{"compound": "oxygen interstitial near the heterointerface of an amorphous HfO2 film on amorphous InGa3Zn2O8", "system": "6.3 Å into the amorphous InGa3Zn2O8 from interface 1, bonded to 1 Ga + 1 O at charge +1, bonded to 1 Ga + 1 In + 2 Zn at charge -2", "method": "r²SCAN", "remark": "one site in one model; the glass itself may hold the carrier; not converged with the cell's size; the same calculation in HSE06 missed its lab check", "(0/-2) charge transition level above the a-InGa3Zn2O8 VBM [eV]": 1.11}
{"compound": "interstitial O near the interface of amorphous Al2O3 on amorphous InGa3Zn2O8", "system": "2.4 Å into the amorphous Al2O3 from interface 1, bonded to 3 Al + 1 O at charge 0, bonded to 4 Al at charge -2", "method": "HSE06", "remark": "one site in one model; this method missed its lab check", "(0/-2) charge transition level above the a-InGa3Zn2O8 VBM [eV]": 2.35, "(0/-2) charge transition level below the CBM of amorphous InGa3Zn2O8 [eV]": 0.51, "(0/-2) charge transition level above the a-Al2O3 VBM [eV]": 2.05, "(0/-2) charge transition level below the CBM of amorphous Al2O3 [eV]": 3.39}